First-principles data

## barium fluorozirconate (BaZrF₆) (space group Cmme)
PBEsol results
wavenumber of the lowest-lying optical phonon at the Brillouin zone centre (negative if imaginary): 29.25 cm-1